amorphous indium zinc oxide with an atomic In:Zn ratio of 1:5, O atom (bonded to 4 Zn; 3.93 Å from the defect) at interstitial H (charge -1; as a hydroxyl; nearest metals Zn at 2.4 Å, Zn at 2.4 Å, Zn at 2.6 Å, Zn at 2.8 Å and In at 2.9 Å) / r²SCAN (remark: such values missed their lab check; a learned potential made the glass; it may ionize in a larger cell; metals trap two of the electrons, and in HSE06 such forms are almost never as stable as charge +1) / electric quadrupole coupling constant C_Q of the O-17 nucleus: 5.14 MHz / EFG asymmetry parameter η: 0.21
a-InGaZnO (In:Ga:Zn = 3:1:2), O atom (bonded to 3 In and 1 Zn; 3.35 Å from the defect) at an O vacancy (charge 0; the missing O was bonded to 2 In, 1 Ga and 1 Zn; nearest metals In at 1.7 Å, Ga at 1.8 Å, In at 2.7 Å, Zn at 2.7 Å and Ga at 3.6 Å) / r²SCAN (remark: such values missed their lab check; a learned potential made the glass) / electric quadrupole coupling constant C_Q of the O-17 nucleus: -2.12 MHz / EFG asymmetry parameter η: 0.62
InGaZnO₄ in the amorphous phase, O atom (bonded to 1 In and 2 Ga; 3.19 Å from the defect) at interstitial H (charge -1; as a hydroxyl; nearest metals Ga at 2.6 Å, Ga at 2.7 Å, In at 2.9 Å, Ga at 3.0 Å and Ga at 3.4 Å) / HSE06 on r2SCAN geometries (remark: such values missed their lab check; a learned potential made the glass; metals trap two of the electrons, and in HSE06 such forms are almost never as stable as charge +1; includes a lasting rearrangement of the glass) / electric quadrupole coupling constant C_Q of the O-17 nucleus: 4.57 MHz
a-InGaZnO (In:Ga:Zn = 2:1:3), O atom (bonded to 1 In and 3 Zn; 3.06 Å from the defect) at interstitial H (charge -1; as a hydroxyl; nearest metals Zn at 2.2 Å, In at 2.4 Å, In at 2.6 Å, Zn at 2.7 Å and Zn at 2.8 Å) / LAK on r2SCAN geometries (remark: such values missed their lab check; a learned potential made the glass; it may ionize in a larger cell; metals trap two of the electrons, and in HSE06 such forms are almost never as stable as charge +1) / electric quadrupole coupling constant C_Q of the O-17 nucleus: -3.25 MHz
amorphous gallium zinc oxide with an atomic Ga:Zn ratio of 5:1, O atom (bonded to 3 Ga; 1.91 Å from the defect) at an O vacancy (charge 0; the missing O was bonded to 3 Ga; nearest metals Ga at 1.2 Å, Ga at 1.7 Å, Ga at 2.6 Å, Ga at 3.1 Å and Ga at 3.1 Å) / HSE06 on r2SCAN geometries (remark: such values missed their lab check; a learned potential made the glass; includes a lasting rearrangement of the glass) / electric quadrupole coupling constant C_Q of the O-17 nucleus: 5.74 MHz
amorphous In-Zn oxide (In:Zn = 5:1), O atom (neighbours In at 2.08 Å (which has 5 O), In at 2.14 Å (5 O), In at 2.17 Å (5 O); 3.99 Å from the defect) at interstitial H (charge -1; as H on metal; nearest metals In at 1.9 Å, In at 2.0 Å, Zn at 2.7 Å, In at 2.9 Å and In at 3.5 Å) / HSE06 on r2SCAN geometries (remark: such values missed their lab check; a learned potential made the glass; usually not the lowest form at this charge; includes a lasting rearrangement of the glass) / electric quadrupole coupling constant C_Q of the O-17 nucleus: 6.08 MHz / EFG asymmetry parameter η: 0.48
a-InGaZnO (In:Ga:Zn = 10:1:1), O atom (bonded to 4 In; 3.05 Å from the defect) at interstitial H (charge +1; as a hydroxyl; nearest metals In at 2.7 Å, In at 2.7 Å, In at 2.7 Å, In at 3.2 Å and In at 3.2 Å) / HSE06 on r2SCAN geometries (remark: such values missed their lab check; a learned potential made the glass; the structure isn't a minimum in HSE06) / electric quadrupole coupling constant C_Q of the O-17 nucleus: 2.54 MHz
amorphous indium zinc oxide with an atomic In:Zn ratio of 1:2, O atom (bonded to 4 Zn; 2.81 Å from the defect) at an O vacancy (charge 0; the missing O was bonded to 3 In and 2 Zn; nearest metals Zn at 1.6 Å, In at 1.9 Å, In at 2.4 Å, Zn at 2.4 Å and In at 2.7 Å) / HSE06 on r2SCAN geometries (remark: such values missed their lab check; a learned potential made the glass; includes a lasting rearrangement of the glass) / electric quadrupole coupling constant C_Q of the O-17 nucleus: -3.12 MHz
amorphous indium gallium oxide with an atomic In:Ga ratio of 2:1, O atom (bonded to 2 In and 2 Ga at 1.90 to 2.30 Å), no defects, quench #4 / r²SCAN (remark: such values missed their lab check; a learned potential made the glass) / electric quadrupole coupling constant C_Q of the O-17 nucleus: 2.92 MHz / EFG asymmetry parameter η: 0.70
a-InGaZnO (In:Ga:Zn = 1:1:4), O atom (bonded to 1 In, 1 Ga and 2 Zn; 2.73 Å from the defect) at an O vacancy (charge +2; the missing O was bonded to 1 In, 1 Ga and 2 Zn; nearest metals Zn at 2.1 Å, Zn at 2.3 Å, Ga at 2.3 Å, In at 2.6 Å and Ga at 2.9 Å) / LAK on r2SCAN geometries (remark: such values missed their lab check; a learned potential made the glass) / electric quadrupole coupling constant C_Q of the O-17 nucleus: -2.83 MHz
amorphous Ga2O3, O atom (bonded to 3 Ga; 3.70 Å from the defect) at interstitial H (charge -1; as H on metal; nearest metals Ga at 1.5 Å, Ga at 2.6 Å, Ga at 2.6 Å, Ga at 2.7 Å and Ga at 3.4 Å) / HSE06 on r2SCAN geometries (remark: such values missed their lab check; a learned potential made the glass; usually not the lowest form at this charge) / electric quadrupole coupling constant C_Q of the O-17 nucleus: 4.68 MHz
amorphous gallium zinc oxide with an atomic Ga:Zn ratio of 1:1, O atom (bonded to 2 Ga and 1 Zn; 3.27 Å from the defect) at an O vacancy (charge +2; the missing O was bonded to 2 Ga and 1 Zn; nearest metals Zn at 1.8 Å, Ga at 2.0 Å, Ga at 2.4 Å, Ga at 3.0 Å and Zn at 3.2 Å) / HSE06 on r2SCAN geometries (remark: such values missed their lab check; a learned potential made the glass) / electric quadrupole coupling constant C_Q of the O-17 nucleus: 6.28 MHz
amorphous In-Ga oxide (In:Ga = 1:5), O atom (bonded to 3 Ga; 2.42 Å from the defect) (the higher in coupling of 2 such) at an O vacancy with two H 4.2 and 7.2 Å away (charge +2; as one H on metal and a hydroxyl; the missing O was bonded to 3 Ga; the metals nearest to the vacant site are Ga at 1.9 Å, Ga at 2.2 Å, Ga at 2.3 Å, Ga at 3.0 Å and Ga at 3.0 Å) / HSE06 on r2SCAN geometries (remark: such values missed their lab check; a learned potential made the glass) / electric quadrupole coupling constant C_Q of the O-17 nucleus: 5.97 MHz
a-InGaZnO (In:Ga:Zn = 1:3:2), O atom (bonded to 2 In, 1 Ga and 1 Zn; to 1 In, 1 Ga and 1 Zn without the defect; 2.66 Å from the defect) at an O vacancy with one H 2.5 Å away (charge -1; as H on metal; the missing O was bonded to 2 In, 1 Ga and 1 Zn; the metals nearest to the vacant site are In at 1.8 Å, In at 1.9 Å, Ga at 2.3 Å, Zn at 2.5 Å and Zn at 3.7 Å) / r²SCAN (remark: such values missed their lab check; a learned potential made the glass; metals trap two of the electrons, and in HSE06 such forms are almost never as stable as charge +1) / electric quadrupole coupling constant C_Q of the O-17 nucleus: -2.84 MHz / EFG asymmetry parameter η: 0.33
amorphous In-Ga oxide (In:Ga = 1:2), O atom (bonded to 2 In and 1 Ga; 2.99 Å from the defect) at an O vacancy (charge +2; the missing O was bonded to 3 In and 1 Ga; nearest metals Ga at 2.3 Å, In at 2.3 Å, In at 2.4 Å, In at 2.7 Å and Ga at 2.9 Å) / HSE06 on r2SCAN geometries (remark: such values missed their lab check; a learned potential made the glass) / electric quadrupole coupling constant C_Q of the O-17 nucleus: 5.53 MHz
amorphous In-Ga-Zn oxide (In:Ga:Zn = 3:2:1), O atom (bonded to 1 In, 2 Ga and 1 Zn; 2.28 Å from the defect) at an O vacancy holding one H (charge +1; as H on metal; the missing O was bonded to 1 In, 2 Ga and 1 Zn; nearest metals Ga at 1.8 Å, In at 2.0 Å, Ga at 2.6 Å, Zn at 3.1 Å and Ga at 3.2 Å) / r²SCAN (remark: such values missed their lab check; a learned potential made the glass) / electric quadrupole coupling constant C_Q of the O-17 nucleus: 2.09 MHz / EFG asymmetry parameter η: 0.65
a-InGaZnO (In:Ga:Zn = 4:1:1), O atom (bonded to 4 In; 3.87 Å from the defect) at an O vacancy (charge 0; the missing O was bonded to 4 In; nearest metals In at 1.6 Å, In at 1.9 Å, In at 2.0 Å, In at 2.7 Å and In at 3.6 Å) / LAK on r2SCAN geometries (remark: such values missed their lab check; a learned potential made the glass) / electric quadrupole coupling constant C_Q of the O-17 nucleus: -1.79 MHz
amorphous indium zinc oxide with an atomic In:Zn ratio of 2:1, O atom (bonded to 3 In and 1 Zn; to 4 In and 1 Zn without the defect; 2.65 Å from the defect) at interstitial H (charge -1; as a hydroxyl; nearest metals Zn at 2.3 Å, In at 2.5 Å, In at 2.7 Å, In at 2.8 Å and In at 2.9 Å) / HSE06 on r2SCAN geometries (remark: such values missed their lab check; a learned potential made the glass; it may ionize in a larger cell; metals trap two of the electrons, and in HSE06 such forms are almost never as stable as charge +1) / electric quadrupole coupling constant C_Q of the O-17 nucleus: -2.24 MHz
a-InGaZnO (In:Ga:Zn = 1:2:1), O atom (bonded to 2 Ga and 2 Zn; 3.63 Å from the defect) at an O vacancy holding two H (charge 0; as two H on metals; the missing O was bonded to 2 In, 1 Ga and 1 Zn; nearest metals Zn at 2.1 Å, In at 2.2 Å, Ga at 2.3 Å, In at 2.4 Å and In at 3.3 Å) / LAK on r2SCAN geometries (remark: such values missed their lab check; a learned potential made the glass) / electric quadrupole coupling constant C_Q of the O-17 nucleus: 1.62 MHz
a-InGaZnO (In:Ga:Zn = 1:4:1), O atom (bonded to 1 In, 2 Ga and 1 Zn; 2.83 Å from the defect) at an O vacancy (charge +2; the missing O was bonded to 2 Ga and 1 Zn; nearest metals Ga at 2.1 Å, Ga at 2.4 Å, Ga at 2.8 Å, Ga at 3.0 Å and Zn at 3.2 Å) / HSE06 on r2SCAN geometries (remark: such values missed their lab check; a learned potential made the glass) / electric quadrupole coupling constant C_Q of the O-17 nucleus: -2.85 MHz
amorphous In-Ga oxide (In:Ga = 3:1), O atom (bonded to 3 In and 1 Ga; 3.40 Å from the defect) at an O vacancy (charge 0; the missing O was bonded to 2 In and 1 Ga; nearest metals In at 1.9 Å, In at 2.1 Å, Ga at 2.1 Å, In at 3.4 Å and In at 3.5 Å) / r²SCAN (remark: such values missed their lab check; a learned potential made the glass; it may ionize in a larger cell) / electric quadrupole coupling constant C_Q of the O-17 nucleus: 2.59 MHz / EFG asymmetry parameter η: 0.23
a-InGaZnO (In:Ga:Zn = 2:3:1), O atom (bonded to 1 In, 1 Ga and 1 Zn; 3.23 Å from the defect) at an O vacancy holding one H (charge -1; as H on metal; the missing O was bonded to 1 In, 2 Ga and 1 Zn; nearest metals Ga at 1.6 Å, Ga at 1.8 Å, Zn at 2.5 Å, In at 2.8 Å and Ga at 3.3 Å) / r²SCAN (remark: such values missed their lab check; a learned potential made the glass; metals trap two of the electrons, and in HSE06 such forms are almost never as stable as charge +1) / electric quadrupole coupling constant C_Q of the O-17 nucleus: 5.20 MHz / EFG asymmetry parameter η: 0.24
amorphous gallium zinc oxide with an atomic Ga:Zn ratio of 1:5, O atom (bonded to 1 Ga and 3 Zn; 2.49 Å from the defect) at interstitial H (charge -1; as H on metal; nearest metals Zn at 1.6 Å, Zn at 1.7 Å, Zn at 2.7 Å, Zn at 2.9 Å and Zn at 3.0 Å) / HSE06 on r2SCAN geometries (remark: such values missed their lab check; a learned potential made the glass; usually not the lowest form at this charge; includes a lasting rearrangement of the glass) / electric quadrupole coupling constant C_Q of the O-17 nucleus: -2.99 MHz
In₂O₃ in the amorphous phase, O atom (bonded to 4 In; 1.75 Å from the defect) at interstitial H (charge -1; as a hydroxyl; nearest metals In at 2.3 Å, In at 2.6 Å, In at 2.7 Å, In at 2.9 Å and In at 3.0 Å) / r²SCAN (remark: such values missed their lab check; a learned potential made the glass; metals trap two of the electrons, and in HSE06 such forms are almost never as stable as charge +1; includes a lasting rearrangement of the glass) / electric quadrupole coupling constant C_Q of the O-17 nucleus: -2.20 MHz / EFG asymmetry parameter η: 0.21
a-InGaZnO (In:Ga:Zn = 1:3:6), O atom (bonded to 1 In and 3 Zn; 3.35 Å from the defect) at an O vacancy holding two H (charge 0; as two H on metals; the missing O was bonded to 1 Ga and 3 Zn; nearest metals Ga at 1.6 Å, Zn at 2.1 Å, Zn at 2.2 Å, Zn at 2.7 Å and Zn at 3.4 Å) / r²SCAN (remark: such values missed their lab check; a learned potential made the glass) / electric quadrupole coupling constant C_Q of the O-17 nucleus: -1.16 MHz / EFG asymmetry parameter η: 0.32
amorphous gallium zinc oxide with an atomic Ga:Zn ratio of 1:2, O atom (bonded to 1 Ga and 2 Zn at 1.82 to 1.93 Å), no defects, quench #7 / HSE06 on r2SCAN geometries (remark: such values missed their lab check; a learned potential made the glass) / electric quadrupole coupling constant C_Q of the O-17 nucleus: 5.22 MHz
amorphous gallium zinc oxide with an atomic Ga:Zn ratio of 2:1, O atom (bonded to 2 Ga and 1 Zn; 2.78 Å from the defect) at an O vacancy (charge 0; the missing O was bonded to 2 Ga and 1 Zn; nearest metals Ga at 1.5 Å, Ga at 1.6 Å, Zn at 3.3 Å, Ga at 3.3 Å and Ga at 3.5 Å) / r²SCAN (remark: such values missed their lab check; a learned potential made the glass) / electric quadrupole coupling constant C_Q of the O-17 nucleus: 5.49 MHz / EFG asymmetry parameter η: 0.36
amorphous In-Ga-Zn oxide (In:Ga:Zn = 5:1:6), O atom (bonded to 3 In; 3.60 Å from the defect) at an O vacancy (charge 0; the missing O was bonded to 2 In and 2 Zn; nearest metals In at 1.8 Å, In at 1.9 Å, Zn at 2.0 Å, Zn at 2.6 Å and Ga at 3.7 Å) / r²SCAN (remark: such values missed their lab check; a learned potential made the glass) / electric quadrupole coupling constant C_Q of the O-17 nucleus: 4.35 MHz / EFG asymmetry parameter η: 0.27
amorphous In-Ga-Zn oxide (In:Ga:Zn = 3:1:1), O atom (bonded to 3 In and 1 Ga; 3.73 Å from the defect) at an O vacancy with one H 2.9 Å away (charge -1; as H on metal; the missing O was bonded to 2 In, 1 Ga and 1 Zn; the metals nearest to the vacant site are Ga at 1.4 Å, In at 2.0 Å, In at 2.2 Å, Zn at 2.4 Å and Ga at 3.2 Å) / HSE06 on r2SCAN geometries (remark: such values missed their lab check; a learned potential made the glass; the structure isn't a minimum in HSE06; it may ionize in a larger cell; metals trap two of the electrons, and in HSE06 such forms are almost never as stable as charge +1) / electric quadrupole coupling constant C_Q of the O-17 nucleus: -2.24 MHz
amorphous indium zinc oxide with an atomic In:Zn ratio of 1:1, O atom (bonded to 2 In and 2 Zn; 2.86 Å from the defect) at an O vacancy (charge 0; the missing O was bonded to 2 In and 2 Zn; nearest metals In at 1.4 Å, Zn at 1.7 Å, In at 2.6 Å, Zn at 2.7 Å and Zn at 3.0 Å) / LAK on r2SCAN geometries (remark: such values missed their lab check; a learned potential made the glass; it may ionize in a larger cell) / electric quadrupole coupling constant C_Q of the O-17 nucleus: -1.67 MHz
a-InGaZnO (In:Ga:Zn = 2:1:1), O atom (bonded to 3 In and 1 Ga; 2.76 Å from the defect) at an O vacancy (charge +2; the missing O was bonded to 2 In and 1 Ga; nearest metals In at 2.0 Å, In at 2.3 Å, Ga at 2.5 Å, In at 3.1 Å and In at 3.4 Å) / HSE06 on r2SCAN geometries (remark: such values missed their lab check; a learned potential made the glass; includes a lasting rearrangement of the glass) / electric quadrupole coupling constant C_Q of the O-17 nucleus: -2.63 MHz
amorphous In-Ga-Zn oxide (In:Ga:Zn = 1:1:2), O atom (bonded to 2 Ga and 1 Zn; 3.45 Å from the defect) at interstitial H (charge -1; as a hydroxyl; nearest metals Ga at 2.3 Å, Zn at 2.4 Å, In at 3.0 Å, Ga at 3.1 Å and In at 3.1 Å) / LAK on r2SCAN geometries (remark: such values missed their lab check; a learned potential made the glass; it may ionize in a larger cell; metals trap two of the electrons, and in HSE06 such forms are almost never as stable as charge +1) / electric quadrupole coupling constant C_Q of the O-17 nucleus: 5.01 MHz